Within HISS, an As vacancy near the interface of Al2O3 on an As-terminated GaAs(001) surface (6.5 Å into the GaAs from interface 1, the upper As-terminated (001) face of GaAs against Al2O3, at a site bonded to 4 Ga) (remark: one site in one model; a metastable level in HSE06; the defect moves or rebonds away from this site; not converged with the cell's size; the same calculation in HSE06 missed its lab check) is found to have a defect transition level (-1/-2) above EV of GaAs of 1.22 eV and a defect transition level (-2/-3) above EV of GaAs of 0.70 eV.